DFT results

cubic Pd3Mg7 (No. 229); DFT (PBEsol); volume 19.7 Å³/atom
Nb2VN3 (I4/mmm); LAK; total magnetic moment per atom 0.28 Bohr magnetons per atom
tetragonal LaScOSe2 (No. 129); MACE-MPA-0 (machine-learned potential); volume 22.3 Å³/atom
SnGe3 (R3m); PET-OMat-S (machine-learned potential); volume 27.0 Å³/atom
tetragonal HgSnSTe (No. 119); r2SCAN+rVV10; average DOS within approximately ±0.2 eV of the Fermi level 0.269 states/eV per atom
rhombohedral PAt3 (No. 148), +1.5% equibiaxial strain in (0001); TASK; hole effective mass (harmonic mean over directions) 1.001 mₑ
monoclinic ordered Sc3Sn0.5Ge0.5S2 (No. 12), under uniaxial strain of +2% in the [010] direction, other dimensions fixed; DFT (PBEsol); average DOS within approximately ±0.4 eV of the Fermi level 0.571 states/eV per atom; strain energy 3.101 meV atom⁻¹; tension-positive uniaxial stress 2.705 GPa
Ni2Pd4Cu3Sn3 (P3m1); SevenNet-l3i5 (machine-learned potential); ΔHf -0.24 eV/atom
trigonal ordered In0.75Ga0.25Te (No. 156); HSE06 hybrid DFT; calculated min. direct gap 0.714 eV
cubic Cs2KGaF6 (No. 225); r2SCAN meta-GGA; electron effective mass m* 0.48 mₑ
tetragonal ordered Ti0.75Zr0.25O2 (No. 111); DFT (PBEsol); calculated band-gap energy 2.43 eV
Mn3CdO4 (R-3m); HSE06 hybrid DFT; electron effective mass m* 0.27 mₑ